| crystal | space group | system | method | work function [eV] |
|---|---|---|---|---|
| YCu2Ge2 | I4/mmm | (116) surface | r2SCAN meta-GGA | 4.0 |
| monoclinic intermetallic Zr4Cu2In5 | P2/m | (001) surface plane | r2SCAN meta-GGA | 4.2 |
| cubic intermetallic HfRhCu2 | F-43m | (110) surface plane | r2SCAN+rVV10 | 4.4 |
| rhombohedral intermetallic Sc4CoNi2 | R-3m | (0001) surface plane | r2SCAN meta-GGA | 2.7 |
| monoclinic niobium triselenide (NbSe3) | P2_1/m | (10-2) surface plane | r2SCAN+rVV10 | 4.8 |
| tetragonal intermetallic Nb2W3Mo4 | I4/mmm | (118) surface plane | r2SCAN meta-GGA | 3.9 |
| orthorhombic intermetallic Y3Ag4Al4 | Immm | (011) surface plane | r2SCAN meta-GGA | 3.4 |
| orthorhombic intermetallic Ba5Ag2Au2 | Cmce | (100) surface plane | r2SCAN meta-GGA | 2.7 |
| V6MnGa | Pm-3 | (211) surface | r2SCAN meta-GGA | 4.1 |
| SmNbSi | P4/nmm | (001) surface | r2SCAN meta-GGA | 2.3 |
| tetragonal hafnium titanium silicide (Hf2TiSi2) | P4/mbm | (111) surface plane | DFT (PBEsol) | 4.2 |
| hexagonal B2 C6 Ca1 | P6/mmm | (0001) surface plane | r2SCAN meta-GGA | 2.5 |
| hexagonal intermetallic LaPt3Ga2 | P6/mmm | (11-21) surface plane | r2SCAN meta-GGA | 4.1 |
| hexagonal intermetallic Zr2IrAl3 | P6_3/mmc | (10-10) surface plane | r2SCAN meta-GGA | 3.7 |
| tetragonal zirconium copper phosphide (Zr4CuP) | P4/mcc | (112) surface plane | r2SCAN meta-GGA | 3.5 |
| Hf3CBi | Cmcm | (130) surface | r2SCAN meta-GGA | 3.9 |